BaCuSi2P3 [P2_1/m] by HSE06 hybrid DFT → computed band gap 1.02 eV
Na2SrZnSb2 [Pmc2_1] by HSE06 hybrid DFT → computed band gap 0.63 eV